{"formula": "hexagonal MgVMo3N6", "sg": "P6322, no. 182", "xc": "DFT (PBEsol)", "max. atomic moment [μ_B]": 0.82, "magnetization [T]": 0.11, "unsigned degree of spin polarisation at EF [%]": 98, "ferromagnetic stabilization energy relative to the lowest competing magnetic order [meV per magnetic atom]": 16}
{"formula": "tetragonal Sr2FeCo2NiP4", "sg": "P-4m2, no. 115", "xc": "r2SCAN meta-GGA", "G-modulus [GPa]": 44, "tensile modulus [GPa]": 114}
{"formula": "monoclinic YGaMoO6", "sg": "P21/c, no. 14", "xc": "r2SCAN meta-GGA", "net magnetization [μB per atom]": 0.0}
{"formula": "MnSb2", "sg": "Pa-3", "xc": "r2SCAN meta-GGA", "theoretical density [g/cm^3]": 6.80, "E_compound − E_competing phases [meV/atom]": 75, "cohesive energy Ec [eV/atom]": 2.84, "DOS at the Fermi level [per eV per atom]": 0.29}
{"formula": "orthorhombic Rb2SrBeH6", "sg": "Cmc21, no. 36", "xc": "r2SCAN meta-GGA", "V/N [Å³ per atom]": 18}
{"formula": "monoclinic YNbF6", "sg": "P21/m, no. 11", "xc": "r2SCAN+rVV10", "theoretical density [g/cm^3]": 4.20, "E_compound − E_competing phases [meV/atom]": 61, "cohesive energy Ec [eV/atom]": 5.83}
{"formula": "monoclinic NiSnSb2S6", "sg": "P21, no. 4", "xc": "r2SCAN+rVV10", "theoretical density [g/cm^3]": 4.74, "E_compound − E_competing phases [meV/atom]": 9, "cohesive energy Ec [eV/atom]": 3.65}
{"formula": "monoclinic SrMgIn2O5", "sg": "P21/m, no. 11", "xc": "r2SCAN meta-GGA", "V/N [Å³ per atom]": 13}
{"formula": "orthorhombic Fe3V2O8", "sg": "Cmc21, no. 36", "case": "transition: Curie", "xc": "HSE06 fit to orders", "Curie-Weiss temperature from HSE06 energy mapping [K]": -465}
{"formula": "orthorhombic SrFe2SiO5", "sg": "P212121, no. 19", "xc": "r2SCAN+U", "theoretical density [g/cm^3]": 4.33, "E_compound − E_competing phases [meV/atom]": 96}
{"formula": "rhombohedral InAl2TiO6", "sg": "R32, no. 155", "xc": "r2SCAN+U", "V/N [Å³ per atom]": 12}
{"formula": "tetragonal CsMn4AsS3", "sg": "P42/m, no. 84", "xc": "HSE06 hybrid DFT", "calculated direct band gap [eV]": 2.53, "theoretical density [g/cm^3]": 3.92, "E_compound − E_competing phases [meV/atom]": 45}
{"formula": "cubic Cu2ZnO4", "sg": "Fd-3m, no. 227", "xc": "HSE06 hybrid DFT", "calculated direct band gap [eV]": 2.13}
{"formula": "orthorhombic cobalt ditelluride", "experiment": "formation enthalpy = -19.5 kcal/mol (measured at 603-723 K, corrected to 298 K with estimated heat capacity change, emf cell)", "xc": "r2SCAN+rVV10", "E_f [eV/atom]": -0.2}
{"formula": "rhombohedral LiCaCu3Ru3O12", "sg": "R-3, no. 148", "xc": "r2SCAN+U", "G-modulus [GPa]": 91, "tensile modulus [GPa]": 234}
{"formula": "trigonal Sr3AuPO2", "sg": "P-3, no. 147", "xc": "r2SCAN meta-GGA", "net magnetization [μB per atom]": 0.0}